## reaction chd* → cyclo[CH2CHCHCHCHCH]* + H* on Rh(111) precovered with 1.9 (EtCp) per nm², 1.57 nm² cell, chd: 1,3-cyclohexadiene
harmonic transition-state theory on RPBE//rev-vdW-DF2 results
remark: may be too fast, as any rise to the separated fragments isn't counted
log10 of the forward rate constant in s⁻¹ (200 °C): 7.5
log10 of the forward rate constant in s⁻¹ (300 °C): 8.5
log10 of the forward rate constant in s⁻¹ (400 °C): 9.2

## the reaction Mo(CH2CHCH2)Cp(CO)2* → MoCp(CO)2* + CH2CHCH2* on Mo(321) precovered with 1.8 CH2CHCH2 per nm², 1.67 nm² cell
harmonic transition-state theory on rev-vdW-DF2 results
remark: this method missed its lab check on clean surfaces' barriers; the layer rearranges into a higher form than its reference, and a lower one may exist; an adsorbate's ring lies on the surface, and has nearly left its metal; the barrier may be far too high, as the path may not begin at the reactant's lowest pose; the search may have missed a lower arrangement of the layer; the saddle is mainly another motion than the bond's breaking; may be too fast, as any rise to the separated fragments isn't counted
log10 of the forward rate constant in s⁻¹ (200 °C): 0.8
log10 of the forward rate constant in s⁻¹ (300 °C): 3.0
log10 of the forward rate constant in s⁻¹ (400 °C): 4.6

## the reaction Ru(Me-amd)2(CO)2* → Ru(Me-amd)2(CO)* + CO* on Ru(10-15) precovered with 1.8 Me-amd per nm², 1.69 nm² cell, Me-amd: N,N'-dimethylacetamidinate
harmonic transition-state theory on optB88-vdW//rev-vdW-DF2 results
remark: the same calculation in rev-vdW-DF2 missed its lab check on clean surfaces' barriers; may be too fast, as any rise to the separated fragments isn't counted
log10 of the forward rate constant in s⁻¹ (200 °C): 6.6
log10 of the forward rate constant in s⁻¹ (300 °C): 7.7
log10 of the forward rate constant in s⁻¹ (400 °C): 8.4